DFT results

With PBEsol + Boltzmann transport, we obtain for ε-Cu3Sn (Pmmn) (in the setting with a < b) (remark: the same calculation in r2SCAN missed its lab check) an electron mean free path at 295 K, as ρλ over the phonon-limited resistivity (along a) of 18.0 nm, an electron mean free path at 295 K, as ρλ over the phonon-limited resistivity (along b) of 15.6 nm, an electron mean free path at 295 K, as ρλ over the phonon-limited resistivity (along c) of 15.3 nm, a current-weighted electron mean free path at 295 K (along a) of 18.8 nm, a current-weighted electron mean free path at 295 K (along b) of 16.3 nm and a current-weighted electron mean free path at 295 K (along c) of 16.1 nm.

With RPBE + Boltzmann transport, we obtain for hexagonal YNi4B (P6/mmm) (remark: the same calculation in r2SCAN missed its lab check) an electron mean free path at 295 K, as ρλ over the phonon-limited resistivity (along a) of 8.83 nm, an electron mean free path at 295 K, as ρλ over the phonon-limited resistivity (along c) of 9.73 nm, a current-weighted electron mean free path at 295 K (along a) of 10.1 nm and a current-weighted electron mean free path at 295 K (along c) of 10.5 nm.

Calculations on hexagonal Li5Ni3N3 (P-62m) with RPBE + Boltzmann transport (remark: the same calculation in r2SCAN missed its lab check) yield an electron mean free path at 295 K, as ρλ over the phonon-limited resistivity (along a) of 37.5 nm, an electron mean free path at 295 K, as ρλ over the phonon-limited resistivity (along c) of 40.5 nm, a current-weighted electron mean free path at 295 K (along a) of 41.5 nm and a current-weighted electron mean free path at 295 K (along c) of 41.1 nm.

With RPBE + Boltzmann transport, we obtain for NaCl-type LuS (remark: the same calculation in r2SCAN missed its lab check; the phonons aren't converged; the mean free path is too short for Boltzmann transport to be reliable) an electron mean free path at 295 K, as ρλ over the phonon-limited resistivity of 2.80 nm and a current-weighted electron mean free path at 295 K of 2.88 nm.

Calculations on LiPt7 (Fm-3m) with RPBE + Boltzmann transport (remark: the same calculation in r2SCAN missed its lab check) yield an electron mean free path at 295 K, as ρλ over the phonon-limited resistivity of 4.67 nm and a current-weighted electron mean free path at 295 K of 5.69 nm.

Calculations on Pd5AgP (P4/mmm) with r2SCAN + spin-orbit coupling + Boltzmann transport (remark: the same calculation in r2SCAN missed its lab check) yield an electron mean free path at 295 K, as ρλ over the phonon-limited resistivity (along a) of 14.2 nm, an electron mean free path at 295 K, as ρλ over the phonon-limited resistivity (along c) of 11.7 nm, a current-weighted electron mean free path at 295 K (along a) of 15.3 nm and a current-weighted electron mean free path at 295 K (along c) of 12.9 nm.

Calculations on hcp Pb (P63/mmc) with r2SCAN + Boltzmann transport (remark: the phonons aren't converged; the lattice has imaginary phonons at 295 K in one or more functionals; the mean free path is too short for Boltzmann transport to be reliable) yield an electron mean free path at 295 K, as ρλ over the phonon-limited resistivity (along a) of 3.27 nm, an electron mean free path at 295 K, as ρλ over the phonon-limited resistivity (along c) of 3.14 nm, a current-weighted electron mean free path at 295 K (along a) of 3.74 nm and a current-weighted electron mean free path at 295 K (along c) of 3.90 nm.

With r2SCAN + Boltzmann transport, we obtain for C40 VSi2 (P6_222) (remark: this method missed its lab check) an electron mean free path at 295 K, as ρλ over the phonon-limited resistivity (along a) of 2.59 nm, an electron mean free path at 295 K, as ρλ over the phonon-limited resistivity (along c) of 4.98 nm, a current-weighted electron mean free path at 295 K (along a) of 3.12 nm and a current-weighted electron mean free path at 295 K (along c) of 6.73 nm.

With RPBE + Boltzmann transport, we obtain for LiIrIn2 (Fm-3m) (remark: the same calculation in r2SCAN missed its lab check) an electron mean free path at 295 K, as ρλ over the phonon-limited resistivity of 9.43 nm and a current-weighted electron mean free path at 295 K of 10.2 nm.

Calculations on tetragonal CaNi2Ge2 (I4/mmm) with RPBE + Boltzmann transport (remark: the same calculation in r2SCAN missed its lab check) yield an electron mean free path at 295 K, as ρλ over the phonon-limited resistivity (along a) of 4.36 nm, an electron mean free path at 295 K, as ρλ over the phonon-limited resistivity (along c) of 6.38 nm, a current-weighted electron mean free path at 295 K (along a) of 4.86 nm and a current-weighted electron mean free path at 295 K (along c) of 6.77 nm.

Calculations on hexagonal AlB2 (P6/mmm) with r2SCAN + Boltzmann transport (remark: this method missed its lab check) yield an electron mean free path at 295 K, as ρλ over the phonon-limited resistivity (along a) of 27.4 nm, an electron mean free path at 295 K, as ρλ over the phonon-limited resistivity (along c) of 19.6 nm, a current-weighted electron mean free path at 295 K (along a) of 29.9 nm and a current-weighted electron mean free path at 295 K (along c) of 24.6 nm.

Calculations on breithauptite (NiSb) (P63/mmc) with r2SCAN + spin-orbit coupling + Boltzmann transport (remark: the same calculation in r2SCAN missed its lab check) yield an electron mean free path at 295 K, as ρλ over the phonon-limited resistivity (along a) of 12.5 nm, an electron mean free path at 295 K, as ρλ over the phonon-limited resistivity (along c) of 10.3 nm, a current-weighted electron mean free path at 295 K (along a) of 13.0 nm and a current-weighted electron mean free path at 295 K (along c) of 12.2 nm.

With PBEsol + Boltzmann transport, we obtain for orthorhombic LaPd (Cmcm) (remark: the same calculation in r2SCAN missed its lab check) an electron mean free path at 295 K, as ρλ over the phonon-limited resistivity (along a) of 6.09 nm, an electron mean free path at 295 K, as ρλ over the phonon-limited resistivity (along b) of 6.10 nm, an electron mean free path at 295 K, as ρλ over the phonon-limited resistivity (along c) of 5.83 nm, a current-weighted electron mean free path at 295 K (along a) of 6.49 nm, a current-weighted electron mean free path at 295 K (along b) of 6.35 nm and a current-weighted electron mean free path at 295 K (along c) of 6.04 nm.

Calculations on tetragonal LaPd2Si2 (I4/mmm) with PBEsol + Boltzmann transport (remark: the same calculation in r2SCAN missed its lab check) yield an electron mean free path at 295 K, as ρλ over the phonon-limited resistivity (along a) of 5.51 nm, an electron mean free path at 295 K, as ρλ over the phonon-limited resistivity (along c) of 7.58 nm, a current-weighted electron mean free path at 295 K (along a) of 6.86 nm and a current-weighted electron mean free path at 295 K (along c) of 8.33 nm.

With r2SCAN + Boltzmann transport, we obtain for tetragonal PdCd (P4/mmm) (remark: this method missed its lab check) an electron mean free path at 295 K, as ρλ over the phonon-limited resistivity (along a) of 33.9 nm, an electron mean free path at 295 K, as ρλ over the phonon-limited resistivity (along c) of 38.5 nm, a current-weighted electron mean free path at 295 K (along a) of 37.1 nm and a current-weighted electron mean free path at 295 K (along c) of 39.7 nm.

With r2SCAN + spin-orbit coupling + Boltzmann transport, we obtain for β-WB (Cmcm) (remark: the same calculation in r2SCAN missed its lab check) an electron mean free path at 295 K, as ρλ over the phonon-limited resistivity (along a) of 5.00 nm, an electron mean free path at 295 K, as ρλ over the phonon-limited resistivity (along b) of 5.80 nm, an electron mean free path at 295 K, as ρλ over the phonon-limited resistivity (along c) of 4.68 nm, a current-weighted electron mean free path at 295 K (along a) of 5.55 nm, a current-weighted electron mean free path at 295 K (along b) of 6.52 nm and a current-weighted electron mean free path at 295 K (along c) of 5.51 nm.

With PBEsol + Boltzmann transport, we obtain for φ-AgIn2 (remark: the same calculation in r2SCAN missed its lab check) an electron mean free path at 295 K, as ρλ over the phonon-limited resistivity (along a) of 9.94 nm, an electron mean free path at 295 K, as ρλ over the phonon-limited resistivity (along c) of 9.21 nm, a current-weighted electron mean free path at 295 K (along a) of 10.8 nm and a current-weighted electron mean free path at 295 K (along c) of 10.4 nm.

Calculations on CsCl-type PdAl with RPBE + Boltzmann transport (remark: the same calculation in r2SCAN missed its lab check) yield an electron mean free path at 295 K, as ρλ over the phonon-limited resistivity of 9.89 nm and a current-weighted electron mean free path at 295 K of 12.7 nm.

Calculations on NaTl-type LiZn (Fd-3m) with PBEsol + Boltzmann transport (remark: the same calculation in r2SCAN missed its lab check) yield an electron mean free path at 295 K, as ρλ over the phonon-limited resistivity of 11.8 nm and a current-weighted electron mean free path at 295 K of 12.3 nm.

Calculations on cubic Pt7Cu (Fm-3m) with PBEsol + Boltzmann transport (remark: the same calculation in r2SCAN missed its lab check) yield an electron mean free path at 295 K, as ρλ over the phonon-limited resistivity of 6.02 nm and a current-weighted electron mean free path at 295 K of 7.40 nm.

With r2SCAN + Boltzmann transport, we obtain for cubic LiIrAl2 (Fm-3m) (remark: this method missed its lab check) an electron mean free path at 295 K, as ρλ over the phonon-limited resistivity of 8.69 nm and a current-weighted electron mean free path at 295 K of 10.1 nm.

Calculations on D023 Al3Zr (I4/mmm) (D0_23 structure) with PBEsol + Boltzmann transport (remark: the same calculation in r2SCAN missed its lab check) yield an electron mean free path at 295 K, as ρλ over the phonon-limited resistivity (along a) of 19.7 nm, an electron mean free path at 295 K, as ρλ over the phonon-limited resistivity (along c) of 18.5 nm, a current-weighted electron mean free path at 295 K (along a) of 20.6 nm and a current-weighted electron mean free path at 295 K (along c) of 19.9 nm.

Calculations on HfRh3 (Pm-3m) with r2SCAN + spin-orbit coupling + Boltzmann transport (remark: the same calculation in r2SCAN missed its lab check) yield an electron mean free path at 295 K, as ρλ over the phonon-limited resistivity of 6.41 nm and a current-weighted electron mean free path at 295 K of 7.82 nm.

Calculations on C14 ReBe2 with PBEsol + Boltzmann transport (remark: the same calculation in r2SCAN missed its lab check) yield an electron mean free path at 295 K, as ρλ over the phonon-limited resistivity (along a) of 6.60 nm, an electron mean free path at 295 K, as ρλ over the phonon-limited resistivity (along c) of 6.49 nm, a current-weighted electron mean free path at 295 K (along a) of 7.03 nm and a current-weighted electron mean free path at 295 K (along c) of 7.11 nm.

Calculations on tetragonal ScNi2Si2 (I4/mmm) with RPBE + Boltzmann transport (remark: the same calculation in r2SCAN missed its lab check) yield an electron mean free path at 295 K, as ρλ over the phonon-limited resistivity (along a) of 5.43 nm, an electron mean free path at 295 K, as ρλ over the phonon-limited resistivity (along c) of 5.97 nm, a current-weighted electron mean free path at 295 K (along a) of 6.30 nm and a current-weighted electron mean free path at 295 K (along c) of 6.79 nm.

With r2SCAN + spin-orbit coupling + Boltzmann transport, we obtain for AuCd-type MoPt (remark: the same calculation in r2SCAN missed its lab check) an electron mean free path at 295 K, as ρλ over the phonon-limited resistivity (along a) of 4.94 nm, an electron mean free path at 295 K, as ρλ over the phonon-limited resistivity (along b) of 4.99 nm, an electron mean free path at 295 K, as ρλ over the phonon-limited resistivity (along c) of 5.04 nm, a current-weighted electron mean free path at 295 K (along a) of 5.43 nm, a current-weighted electron mean free path at 295 K (along b) of 6.24 nm and a current-weighted electron mean free path at 295 K (along c) of 6.10 nm.

With r2SCAN + Boltzmann transport, we obtain for L10 TiGa (remark: this method missed its lab check) an electron mean free path at 295 K, as ρλ over the phonon-limited resistivity (along a) of 7.54 nm, an electron mean free path at 295 K, as ρλ over the phonon-limited resistivity (along c) of 4.77 nm, a current-weighted electron mean free path at 295 K (along a) of 7.94 nm and a current-weighted electron mean free path at 295 K (along c) of 6.50 nm.

Calculations on L12 LuGa3 with r2SCAN + spin-orbit coupling + Boltzmann transport (remark: the same calculation in r2SCAN missed its lab check) yield an electron mean free path at 295 K, as ρλ over the phonon-limited resistivity of 7.08 nm and a current-weighted electron mean free path at 295 K of 7.86 nm.

Calculations on TiRh3 (Pm-3m) with RPBE + Boltzmann transport (remark: the same calculation in r2SCAN missed its lab check) yield an electron mean free path at 295 K, as ρλ over the phonon-limited resistivity of 5.17 nm and a current-weighted electron mean free path at 295 K of 6.32 nm.

With RPBE + Boltzmann transport, we obtain for L1₁-ordered PtCu (remark: the same calculation in r2SCAN missed its lab check) an electron mean free path at 295 K, as ρλ over the phonon-limited resistivity (along a) of 21.6 nm, an electron mean free path at 295 K, as ρλ over the phonon-limited resistivity (along c) of 30.6 nm, a current-weighted electron mean free path at 295 K (along a) of 23.6 nm and a current-weighted electron mean free path at 295 K (along c) of 31.2 nm.

Calculations on LiBi (P4/mmm) with r2SCAN + Boltzmann transport (remark: this method missed its lab check) yield an electron mean free path at 295 K, as ρλ over the phonon-limited resistivity (along a) of 8.72 nm, an electron mean free path at 295 K, as ρλ over the phonon-limited resistivity (along c) of 6.88 nm, a current-weighted electron mean free path at 295 K (along a) of 8.75 nm and a current-weighted electron mean free path at 295 K (along c) of 7.82 nm.

Calculations on Heusler Pd2ScAl (Fm-3m) with RPBE + Boltzmann transport (remark: the same calculation in r2SCAN missed its lab check; the phonons aren't converged; the lattice has imaginary phonons at 295 K in one or more functionals) yield an electron mean free path at 295 K, as ρλ over the phonon-limited resistivity of 4.57 nm and a current-weighted electron mean free path at 295 K of 5.20 nm.